With LAK on r2SCAN geometries, we obtain for an In atom (neighbours O at 2.11, 2.11, 2.12 and 2.13 Å; H at 1.89 Å; nearest metal Zn at 3.09 Å; 1.89 Å from the defect) at an O vacancy holding one H (charge 0; as H on metal; the missing O was bonded to 2 In and 1 Ga; nearest metals Ga at 1.7 Å, In at 1.9 Å, Ga at 3.3 Å, In at 3.4 Å and Zn at 3.7 Å) in amorphous InGaZnO4 with a low mass density of 4.75 g cm⁻³ (remark: a learned potential made the glass; this form is never the stable one in HSE06) a net s spin on the atom (in its PAW sphere) of 0.003 electrons, a net p spin on the atom (in its PAW sphere) of 0.004 electrons and a net d spin on the atom (in its PAW sphere) of 0.001 electrons.

With DFT-r2SCAN, we obtain for an O atom (neighbours Ga at 1.86 Å (which has 4 O), Ga at 1.89 Å (3 O), Ga at 1.97 Å (4 O); 2.46 Å from the defect) at an O vacancy (charge +1; the missing O was bonded to 2 Ga and 2 Zn; nearest metals Ga at 1.8 Å, Ga at 2.0 Å, Zn at 2.5 Å, Zn at 2.5 Å and Zn at 2.8 Å) in a-Ga-Zn-O (cation ratio Ga:Zn = 2:1) (remark: a learned potential made the glass; this form is never the stable one in HSE06) a net s spin on the atom (in its PAW sphere) of 0.018 electrons and a net p spin on the atom (in its PAW sphere) of 0.052 electrons.

With LAK on r2SCAN geometries, we obtain for a Ga atom (neighbours O at 1.86, 1.86, 1.89 and 1.90 Å; nearest metal Ga at 2.90 Å; 2.35 Å from the defect) at interstitial H (charge 0; as a hydroxyl; nearest metals Ga at 2.4 Å, Ga at 2.6 Å, Ga at 2.6 Å, Ga at 3.2 Å and Ga at 3.2 Å) in non-crystalline Ga2O3 (remark: a learned potential made the glass; this form is never the stable one in HSE06) a net s spin on the atom (in its PAW sphere) of 0.002 electrons, a net p spin on the atom (in its PAW sphere) of -0.003 electrons and a net d spin on the atom (in its PAW sphere) of 0.001 electrons.

With LAK on r2SCAN geometries, we obtain for a Ga atom (neighbours O at 1.81, 1.81 and 1.92 Å; nearest metal Zn at 2.55 Å; 3.02 Å from the defect) with the most spin in its sphere at an O vacancy holding one H (charge 0; as H on metal; the missing O was bonded to 2 Ga and 1 Zn; nearest metals Zn at 1.6 Å, Ga at 1.8 Å, Zn at 3.0 Å, Ga at 3.0 Å and Zn at 3.4 Å) in a-Ga-Zn-O (cation ratio Ga:Zn = 1:2) (remark: a learned potential made the glass; this form is never the stable one in HSE06) a net s spin on the atom (in its PAW sphere) of 0.060 electrons, a net p spin on the atom (in its PAW sphere) of 0.101 electrons and a net d spin on the atom (in its PAW sphere) of 0.018 electrons.

With LAK on r2SCAN geometries, we obtain for an O atom (neighbours Zn at 1.97 Å (which has 4 O), Zn at 2.07 Å (5 O), In at 2.17 Å (6 O), In at 2.24 Å (6 O); H at 2.12 Å; 2.12 Å from the defect) at interstitial H (charge 0; as H on metal; nearest metals Zn at 1.7 Å, Zn at 2.1 Å, Zn at 2.8 Å, Zn at 3.0 Å and Zn at 3.1 Å) in a-In-Zn-O (cation ratio In:Zn = 1:3) (remark: a learned potential made the glass; the structure isn't a minimum in HSE06; this form is never the stable one in HSE06) a net s spin on the atom (in its PAW sphere) of 0.007 electrons and a net p spin on the atom (in its PAW sphere) of 0.112 electrons.

With HSE06 on r2SCAN geometries, we obtain for a Ga atom (neighbours O at 1.83, 1.85, 1.85 and 1.88 Å; nearest metal Ga at 3.08 Å; 5.22 Å from the defect) at an O vacancy (charge +1; the missing O was bonded to 3 In; nearest metals In at 2.0 Å, In at 2.1 Å, In at 2.5 Å, Ga at 3.4 Å and In at 3.4 Å) in amorphous In-Ga oxide (In:Ga = 1:1) (remark: a learned potential made the glass; this form is never the stable one in HSE06) a net s spin on the atom (in its PAW sphere) of 0.001 electrons, a net p spin on the atom (in its PAW sphere) of 0.002 electrons and a net d spin on the atom (in its PAW sphere) of 0.001 electrons.

Calculations on an O atom (neighbours Ga at 1.87 Å (which has 3 O), Zn at 2.01 Å (4 O), Zn at 2.01 Å (4 O), In at 2.14 Å (6 O); 2.82 Å from the defect) at an O vacancy (charge +1; the missing O was bonded to 2 Ga and 1 Zn; nearest metals Ga at 1.5 Å, Ga at 1.8 Å, Zn at 2.0 Å, In at 3.2 Å and Zn at 3.2 Å) in In-Ga-Zn oxide (amorphous, 1:1:2 metal atomic ratio) with LAK on r2SCAN geometries (remark: a learned potential made the glass; the structure isn't a minimum in HSE06; this form is never the stable one in HSE06) yield a net s spin on the atom (in its PAW sphere) of 0.004 electrons and a net p spin on the atom (in its PAW sphere) of 0.065 electrons.

Calculations on a Ga atom (neighbours O at 1.86, 1.89 and 1.90 Å; nearest metal Ga at 2.65 Å; 1.73 Å from the defect) at an O vacancy holding one H (charge 0; as H on metal; the missing O was bonded to 1 In, 2 Ga and 1 Zn; nearest metals Ga at 1.7 Å, Ga at 1.9 Å, Zn at 1.9 Å, In at 2.6 Å and Ga at 3.2 Å) in amorphous In-Ga-Zn oxide (In:Ga:Zn = 1:3:6) with HSE06 on r2SCAN geometries (remark: a learned potential made the glass; this form is never the stable one in HSE06) yield a net s spin on the atom (in its PAW sphere) of 0.070 electrons, a net p spin on the atom (in its PAW sphere) of 0.071 electrons and a net d spin on the atom (in its PAW sphere) of 0.013 electrons.

Calculations on an O atom (neighbours Ga at 1.82 Å (which has 4 O), Ga at 2.04 Å (4 O), Ga at 2.05 Å (4 O); 1.6 Å from the defect) at an O vacancy (charge +1; the missing O was bonded to 3 Ga; nearest metals Ga at 1.5 Å, Ga at 1.9 Å, Ga at 2.1 Å, Ga at 3.2 Å and Ga at 3.5 Å) in a-In-Ga-O (cation ratio In:Ga = 1:5) with HSE06 on r2SCAN geometries (remark: a learned potential made the glass; this form is never the stable one in HSE06) yield a net s spin on the atom (in its PAW sphere) of 0.016 electrons and a net p spin on the atom (in its PAW sphere) of 0.074 electrons.

Calculations on an O atom (neighbours Ga at 1.78 Å (which has 3 O), Ga at 1.90 Å (5 O), In at 2.35 Å (5 O); 3.76 Å from the defect) at an O vacancy holding one H (charge 0; as H on metal; the missing O was bonded to 1 In, 1 Ga and 1 Zn; nearest metals Zn at 1.9 Å, In at 2.2 Å, Ga at 2.9 Å, Zn at 3.3 Å and Zn at 3.7 Å) in In-Ga-Zn oxide (amorphous, 1:3:2 metal atomic ratio) with DFT-r2SCAN (remark: a learned potential made the glass; this form is never the stable one in HSE06) yield a net s spin on the atom (in its PAW sphere) of 0.002 electrons and a net p spin on the atom (in its PAW sphere) of 0.052 electrons.

Calculations on an O atom (neighbours Ga at 1.88 Å (which has 3 O), Zn at 2.06 Å (4 O), Zn at 2.09 Å (4 O), In at 2.30 Å (5 O); 2.35 Å from the defect) at an O vacancy (charge +1; the missing O was bonded to 1 In, 1 Ga and 1 Zn; nearest metals Ga at 1.7 Å, In at 1.9 Å, Zn at 2.0 Å, Ga at 3.2 Å and Zn at 3.5 Å) in In-Ga-Zn oxide (amorphous, 2:1:1 metal atomic ratio) with DFT-r2SCAN (remark: a learned potential made the glass; this form is never the stable one in HSE06) yield a net s spin on the atom (in its PAW sphere) of 0.007 electrons and a net p spin on the atom (in its PAW sphere) of 0.065 electrons.

With DFT-r2SCAN, we obtain for a Zn atom (neighbours O at 1.90, 1.95 and 2.09 Å; nearest metal Zn at 2.66 Å; 1.29 Å from the defect) with the most spin in its sphere at an O vacancy (charge +1; the missing O was bonded to 1 In and 3 Zn; nearest metals Zn at 1.3 Å, Zn at 1.7 Å, Zn at 2.3 Å, In at 2.6 Å and Zn at 3.3 Å) in a-In-Zn-O (cation ratio In:Zn = 1:5) (remark: a learned potential made the glass; it may ionize in a larger cell; this form is never the stable one in HSE06) a net s spin on the atom (in its PAW sphere) of 0.056 electrons, a net p spin on the atom (in its PAW sphere) of 0.050 electrons and a net d spin on the atom (in its PAW sphere) of 0.006 electrons.

Calculations on a Ga atom (neighbours O at 1.77 and 1.83 Å; H at 1.75 Å; nearest metal Zn at 2.62 Å; 1.63 Å from the defect) with the most spin in its sphere at an O vacancy holding one H (charge 0; as H on metal; the missing O was bonded to 2 Ga and 1 Zn; nearest metals Ga at 1.6 Å, Ga at 1.9 Å, Zn at 2.5 Å, Zn at 3.0 Å and Zn at 3.3 Å) in a-Ga-Zn-O (cation ratio Ga:Zn = 1:1) with LAK on r2SCAN geometries (remark: a learned potential made the glass; this form is never the stable one in HSE06) yield a net s spin on the atom (in its PAW sphere) of 0.108 electrons, a net p spin on the atom (in its PAW sphere) of 0.112 electrons and a net d spin on the atom (in its PAW sphere) of 0.005 electrons.

With DFT-r2SCAN, we obtain for a Zn atom (neighbours O at 1.93, 1.99, 2.01 and 2.12 Å; H at 1.68 Å; nearest metal In at 3.06 Å; 1.68 Å from the defect) at interstitial H (charge 0; as H on metal; nearest metals Zn at 1.7 Å, Ga at 2.5 Å, In at 2.8 Å, Ga at 2.9 Å and In at 2.9 Å) in In-Ga-Zn oxide (amorphous, 3:2:1 metal atomic ratio) (remark: a learned potential made the glass; this form is never the stable one in HSE06) a net s spin on the atom (in its PAW sphere) of -0.014 electrons, a net p spin on the atom (in its PAW sphere) of 0.000 electrons and a net d spin on the atom (in its PAW sphere) of 0.107 electrons.